First-principles data

r²SCAN+rVV10 gives the (010) Sc(NH3)Br3 surface in No. 2 (Br termination above Br and H, from the bulk band edges) an EA of 4.11 eV. r²SCAN predicts that the (102) surface of ScGeSe in P4/nmm (ending in Sc over Ge) has a vacuum work function of 4.29 eV. r²SCAN predicts that a dilute Au impurity in alpha-Hf (remark: it replaces Hf) has a ΔH_sol (elemental solute reference) of -0.48 eV, a solution enthalpy at the solid solubility limit of 0.90 eV and a volume change ΔV of -7.5 Å³ per solute atom. HSE06 predicts that the (110) surface of MgZnS2 in Pna21 (ending in MgS over ZnS, from the bulk band edges) has an ionization potential (IP) of 6.88 eV. r²SCAN with HSE06 band edges gives a Sn substitutional on Bi in Bi2O2(SO4) in No. 15 a full width at half maximum of the emission band at 300 K for electron capture at charge 0 of 0.69 eV. r²SCAN with HSE06 band edges gives a Se vacancy in monoclinic Ga2Se3 (site 4a: 0.13 0.41 0.36) an emission FWHM at 300 K for hole capture in charge state -1 of 0.38 eV. HSE06 predicts that the (010) surface of LuWO4Cl in P-1 (ending in Cl over O, from the bulk band edges) has an EA of 4.31 eV. HSE06 gives diffusion of interstitial F in ordered zinc-blende Si0.5Ge0.5 (charge state -1) an E_m (3D) of 0.93 eV. r²SCAN with HSE06 band edges gives an Al substitutional on Ti in ZnTiF6 in No. 148 (remark: further charges may be stable) a full width at half maximum of the emission band at 300 K for electron capture at charge 0 of 0.98 eV. r²SCAN+rVV10 gives HgB2C8N8 in P-3m1 an electron affinity of the monolayer of 4.66 eV, a layer thickness between outermost atomic planes of 10.01 Å, a layer strain upon isolation from the bulk of 0.8 %, an interlayer distance in the bulk crystal of 5.87 Å and a minimum interlayer atom–atom distance of 3.01 Å. r²SCAN with HSE06 band edges predicts that antisite C on the S sublattice in B2CS in No. 122 has an unpaired-spin count for q = -1 of 1 and an unpaired-spin count for q = -2 of 0.00. r²SCAN gives the (100) α-P3N5 surface in No. 15 (N termination above PN) a surface energy per unit area of 0.91 J m⁻². r²SCAN predicts that the (001) LaY2TaO7 surface in No. 63 (Y2O3 termination above 2 O, from the bulk band edges) has an ionization potential (IP) of 5.22 eV. r²SCAN predicts that a dilute As impurity in ordered NiGe0.75Si0.25 in No. 11 (remark: it replaces Si; with a chemical potential of -0.53 eV for the replaced atom) has a ΔH_sol (elemental solute reference) of -0.06 eV. RPA+ on HSE06's orbitals predicts that a neutral O vacancy (on the site with bonds of Ga 1.83, Ga 1.94, Ga 1.94 Å) in β-Ga2O3 (charge state 0) (remark: this method missed its lab check) has an E_f relative to half a free O2 molecule of 5.15 eV. r²SCAN gives the Y-Sc pair (Y_{Zr}–Sc_{Hf}) in ordered Hf0.5Zr0.5O2 in No. 7 (ordered alloy) a binding energy of the complex (positive if bound) for Sc_{Hf}⁰ + Y_{Zr}⁰ -> (Sc_{Hf}-Y_{Zr})⁰ of 0.15 eV and a binding energy of the complex (positive if bound) for Sc_{Hf}⁻ + Y_{Zr}⁻ -> (Sc_{Hf}-Y_{Zr})²⁻ of -0.12 eV. HSE06 gives the (021) Ca2PN3 surface in No. 64 (Ca termination above N, Ca (out of CaN), N (out of CaN), P, N and Ca, from the bulk band edges) an ionization potential (IP) of 3.05 eV. HSE06 gives N on S's site in RuPS in P21/c (remark: further charges may be stable) a trap level E_t − E_v (+/-) of 0.39 eV and a trap depth E_c − E_t (+/-) of 0.85 eV. PBE0 predicts that the vacancy-Al pair (V_{O}–Al_{Sn}) in rutile SnO2 has a trap level E_t − E_v (2+/+) of 0.46 eV. r²SCAN+rVV10 gives the random-alloy phase of Zn0.75Cd0.25Se in No. 186 a mean nearest-neighbour Cd–Se distance of 2.62 Å and a mean nearest-neighbour Zn–Se distance of 2.45 Å. r²SCAN+rVV10 gives the random-alloy phase of MgS0.511Se0.489 in No. 216 a formation energy per atom of -1.54 eV atom⁻¹. r²SCAN+rVV10 predicts that the (0001) surface of CuSbS3 in R-3 (ending in 3 S over Cu, from the bulk band edges) has an EA of 5.67 eV. HSE06 predicts that the (010) Na3AlP2 surface in No. 72 (Na termination above P, from the bulk band edges) has an ionization potential (IP) of 3.10 eV. r²SCAN predicts that the (011) Y3TaO7 surface in No. 20 (2 O termination above O) has a surface energy per unit area of 0.96 J m⁻². HSE06 predicts that the (100) MgCr2Se4 surface in No. 227 (a half layer of Mg termination above 2 Se, from the bulk band edges) has an EA of 4.41 eV. r²SCAN with HSE06 band edges gives a native Ta interstitial in Ca4Ta2O9 in No. 14 an unpaired-spin count for q = +5 of 0.00, an unpaired-spin count for q = +4 of 1, an unpaired-spin count for q = +3 of 0.00 and an unpaired-spin count for q = +1 of 0.00. r²SCAN predicts that the (100) SrLu2O4 surface in No. 62 (a half layer of Sr termination above O) has a position of filled surface states above the valence band edge of 0.17 eV, a bulk CBM minus lowest unoccupied surface-state energy of 1.56 eV and a mean tensile surface stress (τ_11 + τ_22)/2 of 0.3 N/m. r²SCAN+rVV10 with HSE06 band edges predicts that a Li substitutional on Mg in ordered MgTe0.5Se0.5 in No. 8 (2a site (0.75, 0, 0.21), most favorable growth conditions for the defect) (remark: further charges may be stable) has a formation energy at the VBM for charge state 0 of 1.05 eV and a formation energy at the VBM for charge state -1 of 1.84 eV. r²SCAN+U predicts that the (100) Ca2V3O8 surface in No. 12 (Ca termination above 4 O) has an on-site magnetic moment μ of the outermost V atoms of 0.79 μB. r²SCAN with HSE06 band edges predicts that an O substitutional on S in skutterudite Ge3Ir2S3 (Wyckoff site 18f, x = 0.03, y = 0.19, z = 0.83, optimal growth conditions for forming this defect) has a midgap formation energy of 1.40 eV. r²SCAN+rVV10 predicts that the (201) La4Bi2S9 surface in No. 62 (LaS termination above S and La, from the bulk band edges) has an ionization potential (IP) of 5.73 eV. r²SCAN with HSE06 band edges gives Y on Sr's site in Sr2O(CN2) in R-3m (in the growth that favours it most) (remark: further charges may be stable) a midgap formation energy of -0.07 eV.